## HF-mediated Si–N bond breaking with H3O⁺ participation in the Si(NH2)3-NHSiH3 cluster model of SiN_x in aqueous media, 1 M pre-complexed etchant, +3 explicit H2O, associative route
ωB97M-V/C-PCM//B3LYP-D4 results
remark: this method missed its lab check; probably overstates the barrier, as another protonated group would leave first; another path, with a much lower barrier, may be taken instead; ωB97M-V's Si-N barriers are far below those from measured etch rates
Gibbs free energy of activation ΔG‡ at 25 °C for the greatest climb from the reactants or any previously reached minimum: 55.1 kJ mol⁻¹
lg(k/s⁻¹) per bond from Eyring theory at 25 °C and c(preassociated etchant) = 1 mol/L: 3.1

## pseudomorphic Pd on Al(100)
r2SCAN+rVV10 results
remark: this method missed its lab check on wetting; this method wrongly makes the bulk metal magnetic
energy per atom to add ML 1, referenced to strain-free bulk metal (negative if wetting): -1.01 eV
energy change per atom on transferring metal from its unstrained bulk to monolayer 2: 0.20 eV
energy change per atom on transferring metal from its unstrained bulk to monolayer 3: 0.09 eV
Δγ for the first monolayer, bulk-metal reference: -2.03 J/m^2